When an O atom (bonded to 1 In, 2 Ga and 1 Zn at 1.83 to 2.65 Å) in amorphous InGaZnO4 with a low mass density of 5.24 g cm⁻³ (no defects, quench #8) is calculated with r2SCAN with semicore states (remark: such values missed their lab check; a learned potential made the glass), the ¹⁷O quadrupolar coupling constant C_Q is -3.32 MHz. We ran CCSD(T)//ωB97X-D3(BJ) on the gas-phase dissociative electron attachment e⁻ + HNMe2 → NMe2 + H⁻ (parent molecule: dimethylamine) (remark: not checked against measurements) and found that its thermochemical threshold Eth(0 K) is 3.24 eV. We ran r2SCAN+rVV10 on the reaction Ru(tmm)(CO)3 → C7H5O3Ru* + H* (by C-H scission; Ru(tmm)(CO)3 = tricarbonyl(trimethylenemethane)ruthenium) on Mo(110) (clean surface) (1.12 nm² of surface per supercell) (remark: not checked against measurements) and found that its ΔEr for forming the adsorbed products from the non-interacting reactants is -6.09 eV. We ran DFT (r2SCAN) on Rh (space group Fm-3m) (under equibiaxial tensile strain in the (100) plane, relaxed along the normal) (remark: run without spin, though a magnetic state lies lower at the highest stress; past the first instability in r2SCAN) and found that its normal stress σ along the in-plane [010] direction at the highest point of the stress-strain curve (σ > 0 in tension) is 23.5 GPa, its tension-positive in-plane direct stress at right angles to [010] at the highest stress reached is 23.5 GPa, its smallest rhodium–rhodium separation at maximum stress between atoms that were neighbours at zero strain is 2.7 Å and its largest separation of initially neighboring rhodium atoms at the highest stress reached is 2.94 Å. When a cyclo[CH(SiCl2)CHCHCHCH] adsorbate on Ni-terminated Ni2Si(100) in the δ phase (setting with b < a < c) is calculated with optB88-vdW//rev-vdW-DF2 (remark: the same calculation in rev-vdW-DF2 missed its lab check), the formation energy with HCl(g), SiH4(g), CH4(g) and H2(g) as reference species is 1.38 eV. When InGaZnO4:Ti (R3m, 25% substitution on the Zn site, [Ti] = 3.1×10²¹ cm⁻³) (layered Ga/Zn ordering, periodically repeated neutral impurities, r2SCAN lattice of the pure host crystal, spin-orbit coupling not included) is calculated with DFT (r2SCAN) (remark: not checked against measurements; dopant states pin the Fermi level, so the carrier count is an estimate), the ΔEC on doping (host-core aligned) is 0.013 eV, the band-unfolding weight of the CBM state is 97 %, the Ti-projected weight of the conduction-band edge is 1.1 % and the Ec(minority spin) − Ec(majority spin) is 0.023 eV. When H3O⁺-mediated hydrolysis of the Si–O bond of the SiO_xN_y model cluster Si(NHSiH3)2(OH)-OSiH3 in water (explicit solvation by 3 further H2O, 1 mol dm⁻³ etchant, by an associative mechanism) is calculated with ωB97M-V/C-PCM//B3LYP-D4 (remark: this method missed its lab check), the Gibbs energy change ΔG for forming the prereaction complex from the separated reactants at 25 °C is 17.1 kJ/mol, the G(TS1) − G(separated reactants) for Si–O formation at 25 °C is 49.5 kJ/mol, the ΔG of the first intermediate (adduct) vs. separated reactants at 25 °C is 25.5 kJ/mol, the relative Gibbs energy of TS2 (3 H transfers, 25 °C, separated reactants = 0) is 64.9 kJ/mol, the Gibbs free energy change from the separated reactants to the second intermediate, an adduct, at 25 °C is -0.8 kJ/mol and the relative Gibbs energy of the third transition state (Si-O bond formation, 25 °C, separated reactants = 0) is 36.8 kJ/mol. When the reaction Hf(N(CH3)2)3N* → Hf(N(CH3)2)2N* + N(CH3)2* on Hf/N-terminated HfN(100) is calculated with rev-vdW-DF2 (remark: this method missed its lab check; the program warned about an electronic state), the forward activation barrier from the adsorbed reactant is 1.13 eV.